First-principles data

formula; space group; method; electron effective mass [m_e]
Sb5O7I; P-62c; r²SCAN+rVV10; 0.71
WKSbO6; Ima2, orthorhombic; r²SCAN; 2.10
K2ScCO7P; P21/m, monoclinic; r²SCAN; 8.80
CH5ClN6; P21/c; r²SCAN+rVV10; 3.60
RaPdO2; Cmcm; r²SCAN; 1.20
Sn2Rb2CsF7; C2/m, monoclinic; r²SCAN; 0.76
GaTaOBr4; C2; r²SCAN+rVV10; 0.93
VCdTl2F6; Fm-3m, cubic; r²SCAN+U; 0.50
KCsSiO3; P-1, triclinic; r²SCAN; 0.44
MnNaRbCl6; P312, trigonal; r²SCAN+U+rVV10; 9.70
La6N3S4Cl; Pnma, orthorhombic; r²SCAN; 1.30
AuK2Br2Cl2; Fmmm, orthorhombic; r²SCAN+rVV10; 1.30
In3Tl2KBr6; C2/m, monoclinic; r²SCAN+rVV10; 0.49
HoMoO4Br; P-1; r²SCAN; 1.90
AuYSrTe3; P21/m, monoclinic; r²SCAN+rVV10; 0.37
Ni2AgIO6; R3, rhombohedral; r²SCAN+U; 0.39
K5NbO4Cl2; Amm2; r²SCAN; 0.60
ZrCuTlSe3; Cmcm, orthorhombic; r²SCAN; 0.70
Rb2NaCoH6; Fm-3m; r²SCAN; 0.82
Fr2YAgF6; Fm-3m; r²SCAN; 0.48
TcCa2KN4; Pmn21, orthorhombic; r²SCAN; 3.00
ilmenite-type SnZnO3; R-3, rhombohedral; r²SCAN; 0.23
CsRb2AlSb2; Ibam; r²SCAN+rVV10; 0.22
ZnRb3Cl5; I4/mcm, tetragonal; r²SCAN+rVV10; 0.46